Calculated properties

We ran PBE on PbLiOI (space group C2/m) and found that its frequency of the lowest Γ-point optical mode (negative values denote imaginary frequencies) is 31.47 cm⁻¹, its average electronic part of the relative permittivity is 4.627 and its mean long-wavelength refractive index is 2.151.
We ran PET-OMat-S (machine-learned potential) on GaLiNaH₂ (space group I4mm) and found that its frequency of the lowest Γ-point optical mode (negative values denote imaginary frequencies) is 109.2 cm⁻¹.
When ZnCdMgO₃ (space group P3m1) is calculated with MACE-MPA-0+D3(BJ) (machine-learned potential), the frequency of the lowest Γ-point optical mode (negative values denote imaginary frequencies) is 50.02 cm⁻¹.
When InSc₂Y₂N₅ (space group C2/m) is calculated with PET-OMat-S (machine-learned potential), the frequency of the lowest Γ-point optical mode (negative values denote imaginary frequencies) is 113.6 cm⁻¹.
When ordered PtGe₀.₅Si₀.₅ (space group Pmn2₁) is calculated with MACE-MPA-0 (machine-learned potential), the frequency of the lowest Γ-point optical mode (negative values denote imaginary frequencies) is 25.15 cm⁻¹.
We ran PBEsol on Mo₂Ta (space group Cmcm) and found that its frequency of the lowest Γ-point optical mode (negative values denote imaginary frequencies) is 119.0 cm⁻¹.
When Mo3SeS5 (space group Cm) is calculated with MACE-MPA-0+D3(BJ) (machine-learned potential), the frequency of the lowest Γ-point optical mode (negative values denote imaginary frequencies) is 148.4 cm⁻¹.
We ran SevenNet-l3i5 (machine-learned potential) on SnGeSeTe (space group R3m) and found that its frequency of the lowest Γ-point optical mode (negative values denote imaginary frequencies) is 53.89 cm⁻¹.
We ran PET-OMat-S (machine-learned potential) on Sn₂Ni₂ZrHf (space group R3m) and found that its frequency of the lowest Γ-point optical mode (negative values denote imaginary frequencies) is 111.3 cm⁻¹.
When Bi2Sb2SeTe5 (space group Cm) is calculated with PBE+D3(BJ), the frequency of the lowest Γ-point optical mode (negative values denote imaginary frequencies) is 33.91 cm⁻¹.
When GaLuO₃ (space group C2/m) is calculated with PBEsol, the frequency of the lowest Γ-point optical mode (negative values denote imaginary frequencies) is 42.53 cm⁻¹.
We ran PET-OMat-S (machine-learned potential) on NiCoGeSi (space group P2₁) and found that its frequency of the lowest Γ-point optical mode (negative values denote imaginary frequencies) is 128.1 cm⁻¹.
When In4GaAlN6 (space group Cm) is calculated with MACE-MPA-0 (machine-learned potential), the frequency of the lowest Γ-point optical mode (negative values denote imaginary frequencies) is 94.97 cm⁻¹.
When Ga2AlAsSb2 (space group I-4m2) is calculated with SevenNet-0 (machine-learned potential), the frequency of the lowest Γ-point optical mode (negative values denote imaginary frequencies) is 32.93 cm⁻¹.
We ran PET-OMat-S (machine-learned potential) on Ta2NbGe4Si2 (space group C222) and found that its frequency of the lowest Γ-point optical mode (negative values denote imaginary frequencies) is 95.91 cm⁻¹.
We ran LDA on GeBiSbTe₄ (space group R3m) and found that its frequency of the lowest Γ-point optical mode (negative values denote imaginary frequencies) is 36.49 cm⁻¹.
When CuCo (space group C2/m) is calculated with MEAM (force field), the frequency of the lowest Γ-point optical mode (negative values denote imaginary frequencies) is 108.3 cm⁻¹.
We ran MEAM (force field) on Cu₂Pd₅ (space group C2/m) and found that its frequency of the lowest Γ-point optical mode (negative values denote imaginary frequencies) is 87.62 cm⁻¹.
When ZnHgCdTe₃ (space group P3m1) is calculated with Stillinger-Weber (force field), the frequency of the lowest Γ-point optical mode (negative values denote imaginary frequencies) is 35.11 cm⁻¹.
When AlZnIr₄B₄ (space group C2/m) is calculated with PET-OMat-S (machine-learned potential) (remark: doubtful: it relaxed to a cell whose proportions differ from the given one's by over 8%), the frequency of the lowest Γ-point optical mode (negative values denote imaginary frequencies) is 95.63 cm⁻¹.
We ran PET-OMAD-S (machine-learned potential) on Co₃LiNa₂O₆ (space group C2/m) and found that its frequency of the lowest Γ-point optical mode (negative values denote imaginary frequencies) is 150.5 cm⁻¹.
We ran MACE-MPA-0 (machine-learned potential) on CoIrSi₂ (space group P2₁) and found that its frequency of the lowest Γ-point optical mode (negative values denote imaginary frequencies) is 94.13 cm⁻¹.
We ran PBE on MnCdTe₂ (space group P3̄m1) (remark: not the ground state) and found that its frequency of the lowest Γ-point optical mode (negative values denote imaginary frequencies) is 57.81 cm⁻¹.
We ran LDA on ordered InSe₀.₅S₀.₅ (space group P3̄m1) and found that its frequency of the lowest Γ-point optical mode (negative values denote imaginary frequencies) is 19.91 cm⁻¹.